Q: What does r2SCAN+rVV10 give for Ta(110) on polar orthorhombic hafnia-type HfO2(110) (remark: this method failed a lab check: a work of adhesion's change between two substrates)?
A: The interfacial work of separation is 2.35 J/m^2, the work of adhesion (limited to the metal's work of cohesion) is 2.35 J/m^2 and the Young–Dupré contact angle is 100 deg.

Q: What does r2SCAN+rVV10 give for GaSb(100) (F-43m)/CuSbS2(001) (Pnma)?
A: The interfacial work of separation is 0.55 J/m^2, the shortest interatomic distance across the interface is 2.34 Å and the interfacial dipole is 0.35 eV.

Q: What does r2SCAN+rVV10 give for InSe(0001) (R3m)/Bi2Se3(0001) (R-3m)?
A: The interfacial work of separation is 0.27 J/m^2, the shortest interatomic distance across the interface is 3.74 Å and the interfacial dipole is 0.00 eV.

Task: estimate the r2SCAN+rVV10 result for BiNbO4(110) (Pnna)/LaNbO4(110) (C2/c).
Answer: interfacial work of separation 1.17 J/m^2, shortest interatomic distance across the interface 2.09 Å and interfacial dipole 1.63 eV

Task: estimate the r2SCAN+rVV10 result for C2/c Cu6Sn5(001) on I41/amd Sn(110).
Answer: interfacial work of separation 1.47 J/m^2, shortest interatomic distance across the interface 2.57 Å and contact potential difference Φ(Cu6Sn5) − Φ(Sn) -0.10 eV

Q: What does r2SCAN+rVV10 give for CaCN2(11-20) (R-3m)/Ba2Bi2O5(100) (P21/c)?
A: The interfacial work of separation is 0.64 J/m^2, the shortest interatomic distance across the interface is 2.18 Å and the interfacial dipole is -0.17 eV.

Q: What does r2SCAN+rVV10 give for Cu(100) (Fm-3m)/Sr2ZnN2(001) (I4/mmm) (remark: this method failed a lab check: work of separation)?
A: The interfacial work of separation is 1.31 J/m^2.

Task: estimate the r2SCAN+rVV10 result for BeTe(111)B (F-43m)/InSe(0001) (P-6m2).
Answer: interfacial work of separation 0.43 J/m^2, shortest interatomic distance across the interface 2.28 Å and interfacial dipole 1.04 eV

Q: What does r2SCAN+rVV10 give for Pd(100) (Fm-3m)/Gd3NbO7(010) (Cmcm) (remark: this method failed a lab check: work of separation)?
A: The interfacial work of separation is 1.14 J/m^2.

Task: estimate the r2SCAN+rVV10 result for VRh3(100) (Pm-3m)/TiN(100) (Fm-3m).
Answer: interfacial work of separation 3.04 J/m^2, shortest interatomic distance across the interface 2.04 Å and contact potential difference Φ(VRh3) − Φ(TiN) 2.20 eV

Task: estimate the r2SCAN+rVV10 result for Si(100) (Fd-3m)/CaSe(100) (Fm-3m).
Answer: interfacial work of separation 0.72 J/m^2, shortest interatomic distance across the interface 2.48 Å and interfacial dipole 1.74 eV

Q: What does r2SCAN+rVV10 give for CaF2(111) (Fm-3m)/Na4OI2(001) (I4/mmm)?
A: The interfacial work of separation is 0.21 J/m^2, the shortest interatomic distance across the interface is 2.42 Å and the interfacial dipole is -0.53 eV.